First-principles data

crystal & space group & method & result \\
\hline
ScMoO2 & C2/c & Boltzmann equation in r2SCAN+U & share of the lattice thermal conductivity that is tunnelling between modes at 300 K by the Boltzmann equation in r2SCAN+U 1.00 %; mean width of the phonons, as a share of their frequency, in r2SCAN+U at 300 K 1.0 % \\
monoclinic Cu$_{5}$V$_{2}$O$_{8}$ & P2$_{1}$/c & Boltzmann equation in r2SCAN+U & share of the lattice thermal conductivity that is tunnelling between modes at 300 K by the Boltzmann equation in r2SCAN+U 21.88 %; mean width of the phonons, as a share of their frequency, at 300 K by the Boltzmann equation in r2SCAN+U 4.35 % \\